Calculated properties

Sr3GeBr2 in C2/m, temperature: 600, bands: hse06, carriers: holes, doping: 19 by strained cells' levels (r2SCAN, without spin-orbit coupling) -> deformation potential E_def of the valence band 0.9 eV
Sc2TeS2 in Immm by strained cells' levels (r2SCAN, without spin-orbit coupling) -> deformation potential E_def of the valence band 3.6 eV
Lu2Se2S in Immm by strained cells' levels (r2SCAN, without spin-orbit coupling) -> deformation potential E_def of the valence band 2.6 eV
LaAgOS in P4/nmm by strained cells' levels (r2SCAN, without spin-orbit coupling) -> deformation potential E_def of the valence band 1.4 eV
Bi2Te2Se in R-3m, temperature: 600, bands: hse06, carriers: holes, doping: 19 by strained cells' levels (r2SCAN, without spin-orbit coupling) -> deformation potential E_def of the valence band 5.7 eV
Cu2ZnSiSe2S2 in C2 by strained cells' levels (r2SCAN, without spin-orbit coupling) -> deformation potential E_def of the valence band 1.4 eV
ZnIn3AsSe4 in P1 by strained cells' levels (r2SCAN, without spin-orbit coupling) -> deformation potential E_def of the valence band 1.8 eV
Sr3TaAs3O in Pnma by strained cells' levels (r2SCAN, without spin-orbit coupling) -> deformation potential E_def of the valence band 2.3 eV
MgZnTeSe in R3m by strained cells' levels (r2SCAN, without spin-orbit coupling) -> deformation potential E_def of the valence band 2.9 eV
Ga4SnSb2Se in I-42m by strained cells' levels (r2SCAN, without spin-orbit coupling) -> deformation potential E_def of the valence band 1.7 eV
ZrS2 in P-3m1 by strained cells' levels (r2SCAN, without spin-orbit coupling) -> deformation potential E_def of the valence band 2.5 eV
Al2CS in P-3m1, temperature: 900, bands: hse06, carriers: holes, doping: 19 by strained cells' levels (r2SCAN, without spin-orbit coupling) -> deformation potential E_def of the valence band 2.3 eV
ordered Cd0.5Zn0.5GeP2 in I-4 by strained cells' levels (r2SCAN, without spin-orbit coupling) -> deformation potential E_def of the valence band 1.6 eV
ordered Hg0.2Zn0.8Se in R3m by strained cells' levels (r2SCAN, without spin-orbit coupling) -> deformation potential E_def of the valence band 3.1 eV
ordered Hg0.2Cd0.8Se in R3m by strained cells' levels (r2SCAN, without spin-orbit coupling) -> deformation potential E_def of the valence band 2.3 eV
Li2PtO2 in Immm by strained cells' levels (r2SCAN, without spin-orbit coupling) -> deformation potential E_def of the valence band 2.1 eV